{"formula": "Mn2GeO6", "sg": "P42/mnm, tetragonal", "xc": "r2SCAN", "density [g/cm³]": 5.56, "E_hull (compound itself excluded from the hull) [meV/atom]": 6, "cohesive energy Ec [eV per atom]": 4.98}